Computed values

ωB97M-V/SMD//B3LYP-D4 with no outer waters predicts that the aqueous species CeCl2(H2O)6²⁺ (square antiprismatic, singlet) has an E_HOMO of -10.729 eV, a lowest virtual orbital energy εL (possibly a diffuse state) of -2.825 eV, a solvation energy from a continuum solvent model of -1059.9 kJ mol⁻¹ and a μ (center-of-mass origin) of 24.78 D.
ωB97M-V/SMD//B3LYP-D4 with no outer waters predicts that MoF6³⁻ (aq) (octahedral coordination, spin quartet) has an E_HOMO of -6.415 eV, a lowest virtual orbital energy εL (possibly a diffuse state) of 1.127 eV, a solvation energy from a continuum solvent model of -1860.3 kJ mol⁻¹ and a μ (center-of-mass origin) of 0.00 D.